Computed values

zinc blende ZnS; PET-OMAD-S (machine-learned potential); mean lattice thermal conductivity at 300 K 45.23 W/(m K); mean lattice thermal conductivity at 300 K with a single isotope of each element 52.27 W/(m K); vs measured: thermal conductivity 26.4 W/(m K) (zincblende, 273 K, natural mineral)
ordered In0.25Al0.75As in P-43m; PET-OMat-S (machine-learned potential); mean lattice thermal conductivity at 300 K 24.32 W/(m K); mean lattice thermal conductivity at 300 K with a single isotope of each element 24.37 W/(m K)